Computed values

hybrid DFT (HSE06) run on Rh3Ga(1 1 1) surface in Pm-3m, cubic, slab thickness = 10.9 Å (remark: doubtful: it includes the strain energy of another functional's geometry) finished: specific surface energy = 1.66 J/m2
SOGGA run on Pd4Pt4Si in Cm, monoclinic finished: heat of formation = -0.24 eV/atom
hybrid DFT (HSE06) run on CoPt3(1 1 0) surface in Pmmm, orthorhombic, slab thickness = 8.8 Å finished: magnetization M = 0.85 μ_B/atom
DFT (PBEsol) run on CmCl3 in P63/m finished: volume per atom = 24.0 Å^3/atom
r2SCAN+rVV10 run on Y2Ru3CoSi4 in P-4m2, tetragonal, neutral antisite cobalt on the ruthenium sublattice (site 3 of 3), 30 atoms per supercell finished: N(E) within ~0.4 eV of E_F = 0.421 states/eV per atom
SOGGA11 run on Nb3In in P4/mmm, tetragonal, substitutional gallium impurity at the indium site, sublattice concentration 1/8 finished: substitution energy = -0.25 eV
DFT (r2SCAN) run on Au14AgAl in P4/mmm, neutral Ag-on-Au antisite (site 4 of 5), 32-atom cell finished: N(E) within ~0.4 eV of E_F = 0.285 states/eV per atom
DFT (PBEsol) run on NbRhNi4 in F-43m, cubic, substitutional palladium impurity at the rhodium site, sublattice concentration 1/4 finished: N(E) within ~0.4 eV of E_F = 1.108 states/eV per atom
DFT (PBEsol) run on SrCoZnP in P4/nmm, tetragonal, neutral phosphorus vacancy defect, 32-site supercell, all Δμ = 0 relative to the elemental phases finished: defect formation enthalpy ΔH_f = 3.57 eV
DFT (r2SCAN) run on GeSi15 in R3, neutral Si vacancy (site 6 of 7), 32-atom cell finished: average nearest-neighbor outward relaxation at the defect site = -0.372 Å, maximum atomic displacement in the host lattice = 1.135 Å
GFN1-xTB (tight binding) run on Bi4STe4Se in Cm, monoclinic finished: transverse sound velocity v_t of the polycrystalline aggregate = 1.717 km s⁻¹, Debye temperature from elastic wave velocities = 189.5 K
MS-B86bl run on MgTaN2 in I41/amd, C substituting for N, 1 in 16 finished: N(E) within ~0.4 eV of E_F = 0.212 states/eV per atom
r2SCANh run on HgZn2CdS4 in Pm, monoclinic finished: computed electronic band gap = 1.89 eV
HISS run on Ir3Pt in P4/mmm, tetragonal finished: N(E) within ~0.4 eV of E_F = 0.764 states/eV per atom
HSE06+D3(BJ) run on stibnite antimony sulfide in Pnma, orthorhombic, substitutional silicon impurity at the antimony site (3-fold site), sublattice concentration 1/16 finished: computed largest gap near E_F = 1.289 eV, computed E_LUMO − E_HOMO = 1.289 eV, total spin magnetic moment of the cell = 1 μ_B, highest spin moment of any atom = 0.255 μ_B; vs measured: undoped Sb2S3 (orthorhombic, Pnma): band gap 1.7 eV (300 K)
hybrid DFT (HSE06) run on ZnAg in Fd-3m, cubic finished: computed electronic band gap = 0.00 eV; vs measured: ZnAg (phase not stated): band gap 0 eV (metallic, no gap)
SevenNet-0 (machine-learned potential) run on Mn3Al3Si2Ge in Fmm2, orthorhombic finished: bulk modulus = 158 GPa
hybrid DFT (HSE06) run on Cs2NiAs2 in C2/c, monoclinic, substitutional bismuth impurity at the arsenic site, sublattice concentration 1/12 finished: unit-cell parameter a = 7.320 Å, b = 14.70 Å, c = 6.225 Å, avg. dopant–NN distance (3 neighbors) = 2.642 Å, ΔV_atom/V_atom = 2.147 %
DFT-LDA run on Mn3Cr5Fe3Si5 in R3m, rhombohedral (remark: doubtful) finished: magnetization M = 0.07 μ_B/atom
DFT (PBEsol) run on LiNbO3-type lithium tantalate, substitutional beryllium impurity at the lithium site, sublattice concentration 1/8 finished: substitution energy = 1.47 eV
PET-OMAD-S (machine-learned potential) run on VMo3N4 in P-6m2 finished: Debye temperature from elastic wave velocities = 665.1 K
DFT-LDA run on PdNi4(1 0 0) surface in C2/m, monoclinic, slab thickness = 10.8 Å finished: N(E) within ~0.2 eV of E_F = 1.743 states/eV per atom, spin polarization near E_F = -77.66 %, highest spin moment of any atom = 0.756 μ_B
OFR2 run on YCo4Sn2Ge4 in I-42m, tetragonal finished: computed electronic band gap = 0.00 eV
SevenNet-l3i5 (machine-learned potential) run on Mg8Au3Bi2 in Cmmm, orthorhombic finished: volume per atom = 24.3 Å^3/atom